{"formula": "Rh-Bi compound Rh5Bi8", "sg": "P2/m", "xc": "r2SCAN+rVV10", "shear modulus [GPa]": 27, "Young's modulus [GPa]": 70}
{"formula": "anti-Ruddlesden–Popper Ca4As2O", "xc": "r2SCAN+rVV10", "formation energy [eV per atom]": -1.98}
{"formula": "Sn3Ge19Si4", "sg": "R3", "xc": "r2SCAN+rVV10", "formation energy [eV per atom]": 0.03}
{"formula": "Mg12Sb3AsN4", "sg": "P4/mmm", "xc": "r2SCAN+rVV10", "shear modulus [GPa]": 72, "Young's modulus [GPa]": 171}